First-principles data

formula & space group & system & functional & remark & electron affinity [eV] \\
\hline
PtSn$_{4}$S$_{3}$Se$_{7}$ & Cm, monoclinic & atomically thin sheet, 1 layer thick & r2SCAN+rVV10 & doubtful & 5.04 \\
ordered PbSe$_{0.4}$Te$_{0.6}$ & R$\bar{3}$m, rhombohedral & (11$\bar{2}$0) face, 4.5-Å-thick slab & PBEsol & - & 3.53 \\